Calculated properties

PBEsol ΔSCF on r²SCAN+rVV10 geometries gives a surface Si atom (bonded to 4 Si, and to Si of the adsorbate; 1.7 Å below the adsorbate-free surface's top heavy atom) beside reacted SiCl2 (split into ClSi (on Si) and Cl (on Si)) on clean Si(100)-p(2×2) with buckled dimers (adsorbed at a surface density of 0.85 × 10¹⁴ per cm²) (remark: its lab check passed, but had no case like this; other products may be lower) a Si 2p3/2 binding energy (referenced to the vacuum level of the adsorbate-free surface, calibrated to one measured line) of 104.47 eV and a binding energy offset of the silicon 2p3/2 photoemission peak from the substrate's own peak of 0.13 eV. r²SCAN ΔSCF on r²SCAN+rVV10 geometries predicts that a Si atom (in C3H9Si; bonded to 3 C, and to Si of the surface) of reacted SiMe3F (split into C3H9Si (on Si) and F (on Si)) on clean NiSi(010) surface (indexed in Pnma with b as the shortest axis) (adsorbed at a surface density of 0.89 × 10¹⁴ per cm²) (remark: its lab check passed, but had no case like this; the thin slab distorts; the surface is metastable, as it has a lower form; other products may be lower) has a Si 2p3/2 BE (vs. E_F, one-point calibration to experiment) of 99.45 eV, a binding energy offset of the silicon 2p3/2 photoemission peak from the substrate's own peak of -0.12 eV, a Si 2p3/2 core-level shift excluding final-state screening, relative to the same line of the substrate of -1.21 eV and a final-state contribution to the Si 2p3/2 core-level shift relative to the substrate peak of 1.09 eV. HSE06 ΔSCF on r²SCAN+rVV10 geometries predicts that a surface Si atom (bonded to 4 O; 1.1 Å below the surface's top heavy atom; one of 8 alike) of dehydrated amorphous SiO₂ with strained, exposed Si sites and 1.4 free OH/nm² (remark: its lab check passed, but had no case like this; one small patch, and a learned potential made the glass; the surface is metastable, as it has a lower form) has a Si 2p3/2 BE (vs. E_vac, one-point calibration to experiment) of 109.41 eV and a binding energy offset of the silicon 2p3/2 photoemission peak from the substrate's own peak of 0.56 eV. r²SCAN ΔSCF on r²SCAN+rVV10 geometries predicts that a surface Si atom (bonded to 4 Co and 2 Si, and to N of the adsorbate; 1.3 Å below the adsorbate-free surface's top heavy atom) beside reacted NF3 (split into N (on Co and Si) and 3 × F (on Si)) on (111)-oriented CoSi₂ with a bare surface ending in the atomic planes Si, Co, Si (adsorbed at a surface density of 0.91 × 10¹⁴ per cm²) (remark: its lab check passed, but had no case like this; other products may be lower) has a Si 2p3/2 BE (vs. E_F, one-point calibration to experiment) of 99.92 eV, a binding energy offset of the silicon 2p3/2 photoemission peak from the substrate's own peak of 0.53 eV, a Si 2p3/2 core-level shift excluding final-state screening, relative to the same line of the substrate of 0.32 eV and a final-state contribution to the Si 2p3/2 core-level shift relative to the substrate peak of 0.21 eV. PBEsol ΔSCF on r²SCAN+rVV10 geometries predicts that a surface Si atom (bonded to 3 N, and to Cl of the adsorbate; 0.3 Å below the adsorbate-free surface's top heavy atom) beside intact adsorbed HCl on bare (0001) face of beta-Si₃N₄ (adsorbed at a surface density of 0.67 × 10¹⁴ per cm²) (remark: its lab check passed, but had no case like this; the surface is metastable, as it has a lower form; at best metastable, as a reacted form is lower) has a Si 2p3/2 binding energy (referenced to the vacuum level of the adsorbate-free surface, calibrated to one measured line) of 107.22 eV and a binding energy offset of the silicon 2p3/2 photoemission peak from the substrate's own peak of 0.49 eV.